1. SrAgGe (#44): r²SCAN ρλ figure of merit along the worst transport axis 48.1 ×10⁻¹⁶ Ω m²
2. CmSF (#129): r²SCAN total magnetic moment 0.00 μB per formula unit
3. CoNiIr4 (Cmc21): r²SCAN Co–Ir nearest-neighbor distance 2.61 Å, first-neighbor distance r(Ir–Ir) 2.61 Å, Ni–Ir nearest-neighbor distance 2.62 Å
4. Sc11Mg9Ni4 (#65): r²SCAN Sc–Ni nearest-neighbor distance 2.57 Å, Mg–Ni nearest-neighbor distance 2.93 Å, Sc–Mg nearest-neighbor distance 2.99 Å
5. KNaFeSi4O10 (#2): r2SCAN+U shear modulus G 31.8 GPa, modulus of elasticity 79.6 GPa, lateral contraction ratio ν 0.25, density 2.77 g/cm³, bulk modulus under hydrostatic loading 42.9 GPa, universal anisotropy index A^U 2.1 [measured: density 2.74 g/cm³ (phenaxite, single crystal)]
6. Y2SnAs (#166): r2SCAN+rVV10 occupied As 4s band center relative to the Fermi level -10.84 eV, 4p-projected electron count per As site in the occupied bands 3.9, occupied As 4p band center relative to the Fermi level -2.78 eV
7. KNa2TlF6 (#146): HSE calculated E_gap 5.46 eV
8. ZrNi15Sn4 (#123): r²SCAN bulk elastic modulus 187 GPa
9. Mg2CuAu8 (Immm): r²SCAN formation energy -0.26 eV atom⁻¹
10. InTi5Te8 (#12): r2SCAN+rVV10 mean Bader atomic volume of indium 29.7 Å^3, mean Bader atomic volume of titanium 11.6 Å^3, mean Bader atomic volume of tellurium 34.8 Å^3
11. Hf2ZrFe4As4 (#6): HSE calculated E_gap 0.00 eV
12. LiSr2CeTe4 (#10): r2SCAN+rVV10 m_e* along [101] 0.42 m_0, b-axis electron effective mass 0.52 m_0, m_e* along [10−1] 4.2 m_0
13. Pd2AsSe (#14): r²SCAN Fermi-level density of states 0.46 per eV per atom
14. RbKCaF4 (#107): r²SCAN ΔE_hull 33 meV/atom, crystal binding energy relative to isolated atoms 4.49 eV atom⁻¹, density 3.01 g/cm³
15. BaZn2Ga (#38): r²SCAN mean atomic volume 23.8 Å³ per atom
16. SrCaAg2 (#38): r²SCAN Fermi-level density of states 0.62 per eV per atom